As measured, TiN (Fm-3m) has a bulk modulus of 292 GPa. Within PBEsol, rock-salt titanium nitride is found to have a bulk modulus of 301 GPa. Within PET-MAD-S 1.6 (machine-learned potential), Sc5AlN6 (space group No. 12) is found to have a bulk modulus of 206 GPa.